When Ca2MgAl3 (space group R-3m) is calculated with PET-MAD-S 1.6 (machine-learned potential), the elastic constant C44 is 33.17 GPa, the Poisson's ratio (Hill average) is 0.201, the longitudinal speed of sound in a polycrystal is 6.326 km/s, the transverse speed of sound in a polycrystal is 3.871 km/s and the elastic Debye temperature is 448.5 K.

We ran PET-OMat-S (machine-learned potential) on Sr2AgAs (space group R-3m) and found that its elastic constant C44 is 17.99 GPa, its Poisson's ratio (Hill average) is 0.243, its longitudinal speed of sound in a polycrystal is 3.229 km/s, its transverse speed of sound in a polycrystal is 1.882 km/s and its elastic Debye temperature is 190.4 K.

When ScAgCuSn (space group F-43m) is calculated with HSE06, the elastic constant C44 is 52.95 GPa and the Poisson's ratio (Hill average) is 0.367.

We ran PBEsol on ZrPtGe (space group F-43m) and found that its elastic constant C44 is 78.95 GPa, its Poisson's ratio (Hill average) is 0.321, its longitudinal speed of sound in a polycrystal is 4.878 km/s, its transverse speed of sound in a polycrystal is 2.506 km/s and its elastic Debye temperature is 312.2 K.